Computed values

binary-encounter-Bethe (BEB) theory on G0W0 levels//ωB97X-D3(BJ) predicts that gaseous AsH2(SH) (name: (sulfanyl)arsine) (remark: not checked against measurements) has a total ionisation cross section σ_ion for 70 eV electrons of 9.31 Å², a total ionisation cross section σ_ion for 100 eV electrons of 8.58 Å², a total ionisation cross section σ_ion for 200 eV electrons of 6.28 Å², a total ionisation cross section σ_ion for 500 eV electrons of 3.45 Å² and a total ionisation cross section σ_ion for 1000 eV electrons of 2.04 Å².

LAK on r²SCAN geometries gives a Zn atom (bonded to 4 O; to 5 O without the defect; 3.78 Å from the defect) at interstitial H (charge -1; as H on metal; nearest metals Ga at 1.5 Å, Zn at 2.1 Å, Ga at 2.7 Å, Zn at 2.9 Å and Ga at 3.1 Å) in amorphous Ga-Zn-O with Ga:Zn = 1:1 (remark: such values missed their lab check; a learned potential made the glass; usually not the lowest form at this charge) a ⁶⁷Zn C_Q of 41.9 MHz.

B3LYP-D4/C-PCM with no outer waters gives [Pd(C3H2O4)(OH)(H2O)]⁻ in aqueous solution (square planar, singlet, ligand bound by 2 carboxyl O; ligand, in any protonation state: malonate) a maximum harmonic frequency ω_max of 3795 cm-1.

r2SCAN gives polar orthorhombic (Pca21) ZrO2 with Ce on 12.5% of the cation sites ((111) film at -2% biaxial strain, one quasi-random Zr28Ce4O64 cell, uniform polarization reversal with the polar and spacer layers swapping roles) (remark: not checked against measurements) a ferroelectric switching barrier of 12.6 meV per formula unit, a relative energy of the reversed state (initial state = 0, dopants not redistributed) of 5.3 meV per formula unit and a P_s = ΔP/2 along the c axis of 45.8 μC/cm2.

PBEsol gives the band of the rock of NH2 bonded to Si (mixed with the motion of the slab's own bonds; Si-N stretch of NH2 bonded to Si; the lower in wavenumber of 2 such; 4 modes per cell) at the reacting site before the step N-H* + HfCl4 → N-HfCl3* + HCl on amorphous Si3N4 at surface coverages of 4.3 nm⁻² for NH2 and 4.3 nm⁻² for NH (lateral cell size 1.2 nm²) (remark: not checked against measurements; one small patch, and a learned potential made the glass) an IR band intensity per simulation cell (electric field along the surface normal) of 40 km/mol.

r2SCAN predicts that an In atom (neighbours O at 2.12, 2.15, 2.19, 2.21 and 2.38 Å; nearest metal In at 3.13 Å; 2.16 Å from the defect) at an O vacancy holding one H (charge 0; as H on metal; the missing O was bonded to 2 In and 1 Ga; nearest metals In at 1.7 Å, Ga at 2.0 Å, In at 2.2 Å, Zn at 3.8 Å and In at 3.9 Å) in amorphous oxide with a metal composition of In:Ga:Zn = 2:1:1 (remark: not checked against measurements; a learned potential made the glass; it may ionize in a larger cell; this method's Ga and In couplings were 30 to 70% too small in two measured radicals; the isotropic part lacks core polarization; this form is never the stable one in HSE06) has a ¹¹⁵In Fermi contact hyperfine coupling of 1935 MHz, a ¹¹⁵In hyperfine coupling tensor principal component (smallest in magnitude) of 1883 MHz, an intermediate-magnitude principal value of the ¹¹⁵In hyperfine tensor of 1884 MHz and a principal ¹¹⁵In hyperfine coupling constant of greatest magnitude of 2038 MHz.

r²SCAN-D4/SMD//B3LYP-D4 with no outer waters predicts that the ligand-exchange equilibrium [Te(C3H2O4)(OH)5]⁻ + C3H4O4 ⇌ [TeO(C3H3O4)2(OH)3]⁻ + H2O in water (ligand, in any protonation state: malonate) (remark: not checked against measurements, and ωB97M-V/SMD's mean absolute error on binding constants is 9.3 log units) has a decadic logarithm of K_eq at 25 °C of -4.5.

RPBE on r²SCAN+rVV10 geometries gives a zero-bias MIM junction of FE Hf0.5Zr0.5O2(001) (Pca2_1) with W(110) on both sides (8 cation planes thick, ordered alloy, bcc W strained to fit the film, abrupt single-domain model, polarization counted from cubic fluorite, with 1/2 O removed and 1/2 F added for each outermost cation at its top interface) (remark: not checked against measurements; such voltages were far off in lab checks, mostly with the wrong sign) a (φ_n^top − φ_n^bottom)/e at zero displacement field of -0.15 V.

PBEsol ΔSCF on r²SCAN+rVV10 geometries predicts that a C atom (bonded to H and 2 C, and to Ta of the surface; C-C 1.37 to 1.48 Å, C-surface Ta 2.82 Å; one of 4 alike) of intact adsorbed benzene on clean cubic TaN(100) in a distorted geometry (at a coverage of 0.65/nm²) (remark: its lab check passed, but had no case like this; the thin slab distorts; the surface is metastable, as it has a lower form; the slab is probably too thin, so it may be 0.4 eV off) has an E_B(C 1s) (E_F = 0, calibrated to one experimental line) of 284.62 eV.

rev-vdW-DF2 gives AlH2(N(CH3)3)(a) → AlH(N(CH3)3)(a) + H(a) on RuAl (110) with Al/Ru termination a d(Al–H) at the transition state for the bond being cleaved of 2.34 Å, a rigid-slab imaginary frequency at the first-order saddle point, given as a positive number of 323 cm-1, a net Bader charge of the adsorbate at the transition state of 1.05 e and a ZPE difference between transition state and initial state of -0.03 eV.

r²SCAN on HSE06 geometries predicts that Hg_C in diamond (C) (charge 0, spin 1, about C2v symmetry, nucleus: C with 3 C at 1.47 to 1.51 Å and 1 Hg at 1.91 Å, 3.14 Å from the atom with the most spin, mean of 2 alike) has a N↑ − N↓ in the atom's Voronoi cell of 0.134 electrons.

r2SCAN gives an O atom (bonded to 2 Ga and 1 Zn; 3.02 Å from the defect) at an O vacancy holding one H (charge -1; as H on metal; the missing O was bonded to 3 Ga; nearest metals Ga at 1.7 Å, Ga at 1.8 Å, Ga at 2.2 Å, Zn at 2.9 Å and Ga at 3.1 Å) in amorphous Ga-Zn oxide (Ga:Zn = 2:1) (remark: not checked against measurements; a learned potential made the glass; metals trap two of the electrons; without the cell's charged background, about 0.2 eV higher per unit of positive charge; with the core hole its sign may differ) an initial-state oxygen 1s core-electron binding energy minus its mean value in the film without defects of -0.01 eV and a ΔE_B(O 1s, initial state) with respect to the same site in the defect-free cell of -0.06 eV.

rev-vdW-DF2 predicts that SiF3CH3* on TiSi2(131) (C54 phase, Si/Ti termination, cell with a < b < c) has an adsorption-induced change in zero-point energy of 0.01 eV, a net Bader charge of the adsorbate of -0.06 e, a ΔΦ_ads at an area of 1.11 nm² per adsorbate of -0.41 eV and a highest-frequency harmonic mode of the adsorbate of 3035 cm-1.

r²SCAN+rVV10 predicts that a free-standing (010) film of 6 cation layers cut from polar orthorhombic (Pca21) ZrO2 (polar axis c, with 4 H2O taken up on each face per 27 Å² cell) (remark: not checked against measurements; some molecules are loosely bound and turn easily; sensitive to the arrangement of H; the k-mesh can miss a band edge) has an average ionization potential of the two surfaces of 7.78 eV and an electron affinity averaged over both surfaces of 3.38 eV.

r²SCAN with semicore states gives a Zn atom (bonded to 4 O at 1.92 to 2.04 Å) in amorphous In-Zn-O with In:Zn = 1:2 (defect-free, melt-quenched sample 5) (remark: such values missed their lab check; a learned potential made the glass) a ⁶⁷Zn C_Q of 19.7 MHz.

r²SCAN+rVV10 gives a C atom (in a molecule with no bond to the surface; bonded to H, 2 C and Hf; one of 8 alike) of intact adsorbed Hf(MeCp)2Me(OMe) on surface-hydroxylated (0001) α-Al2O3 (areal density of bridging OH = 15.3 nm⁻²) (at a coverage of 0.73/nm²) a C–H bond length of 1.08 Å, a shortest C-C bond distance of 1.41 Å, a longest C–C bond length of 1.42 Å, a C–Hf bond length of 2.53 Å and a height z (z = 0 at the top heavy atom of the adsorbate-free surface) of 5.2 Å.

r²SCAN ΔSCF on HSE06 geometries gives a Si atom (bonded to 3 O at 1.62 to 1.71 Å and 1 Si at 2.36 Å; 1.4 Å from the defect's centre; 1.5 Å into the amorphous SiO2 from the interface) at an O vacancy (charge 0; 2.0 Å into the amorphous SiO2 from the interface) in a stack of monoclinic HfO2(001) film on an amorphous SiO2 substrate (remark: atoms' shifts narrowly missed their lab check; one small model of the interface; the frozen core made Si's shifts 12% too large in test molecules) a Si 2p binding energy shift relative to the average inside the defect-free amorphous SiO2 of -1.64 eV.

G0W0@ωB97X-D3(BJ)//ωB97X-D3(BJ) gives gaseous GaH(OiPr) (name: hydrido(isopropoxo)gallium) (remark: not checked against measurements) a binding energy of occupied level 19 counted down from the HOMO, degenerate levels counted once of 26.3 eV and a binding energy of occupied level 20 counted down from the HOMO, degenerate levels counted once of 30.2 eV.

HSE06 gives In_Mo in 3R-MoS2 (space group R3m, No. 160) (remark: a charge may not be stable; not checked against measurements) a (2-/3-) CTL below the CBM of 0.05 eV.

ωB97M-V/SMD//B3LYP-D4 with no outer waters predicts that the aqueous conversion of [HfCl3(H2O)4]⁺ (pentagonal bipyramidal, singlet) to [HfCl3(H2O)5]⁺ (dodecahedral, singlet) (balanced by liquid water) (remark: not checked against measurements) has a ΔG°(25 °C) of 14.0 kJ mol⁻¹.

PBEsol on r²SCAN geometries gives Nb diffusion by exchange with a vacancy in TiB2 (space group P6/mmm, No. 191) (Ti-site substitutional–vacancy pair, vacancy also on the Ti site) (remark: not checked against measurements; may not be converged with the cell's size) an impurity–vacancy binding energy (positive if attractive) of 0.26 eV.

PBEsol at r²SCAN's lattice predicts that Si on Ga's site next to a vacancy of Ga in wurtzite GaN (space group P63mc) (charge -2, C1 symmetry, local vibrational mode: the 2nd highest of 6 found about its light atoms, mostly of atoms other than the defect's Si) (remark: the defect has a further local mode, which wasn't calculated; may lie within the host's longitudinal optical band) has a harmonic wavenumber of 741 cm-1.

transition-state theory on r²SCAN+rVV10 predicts that the reaction Ca-O + NH3 → Ca-NH2 + H-O of one molecule with one Ca-O bond in amorphous CaMgSi2O6 (at one 2.31 Å bond picked for a low transition state and for a low product, with the attacked Ca bonded to 6 O, and the leaving O to 1 Si and 2 Ca at angles of 108° and 132° to the bond) (remark: not checked against measurements; a learned potential made the glass; other bonds change too; the search is unsure in glasses with a metal; the attacked bond doesn't fully break; no tunnelling or back reaction) has a log10 of the reaction rate per bond in s⁻¹ at 400 °C, in equilibrium with the gas at 1 bar of -0.1 and a log10 of the reaction rate per bond in s⁻¹ at 900 °C, in equilibrium with the gas at 1 bar of 2.1.

LAK on r²SCAN geometries gives an In atom (bonded to 5 O; 3.67 Å from the defect) at an O vacancy (charge +2; the missing O was bonded to 3 In; nearest metals In at 2.5 Å, In at 2.6 Å, In at 2.6 Å, In at 3.4 Å and In at 3.4 Å) in amorphous In-Zn-O with In:Zn = 5:1 (remark: such values missed their lab check, which had only other elements; a learned potential made the glass) an indium-115 quadrupolar coupling C_Q of 165 MHz.